Calculated properties

the [Zn(C4H13N3)(H2O)3]²⁺ complex in water (octahedral, singlet, ligand bound by 3 amine N; ligand, in any protonation state: diethylenetriamine) was studied in B3LYP-D4/C-PCM with 12 explicit outer waters, where its mean Zn–N_amine distance equals 2.147 angstrom, its mean Zn–O(aqua) distance equals 2.210 angstrom, its number of solute–H···OH₂ hydrogen bonds to the outer waters equals 8 and its total number of HBs accepted from the outer solvating waters equals 2.